Calculated properties

Ba5SrGaBiO2 (space group Pmm2) by PBE (remark: doubtful: the cell and its end members may not have kept one structure) => alloy formation enthalpy from the P4/mmm parent compounds Ba6GaBiO2 and Sr6GaBiO2 7.643 meV per atom
BaSr5GaBiO2 (space group P4/mmm) by r2SCAN+rVV10 (remark: doubtful: the cell and its end members may not have kept one structure) => alloy formation enthalpy from the P4/mmm parent compounds Ba6GaBiO2 and Sr6GaBiO2 15.91 meV per atom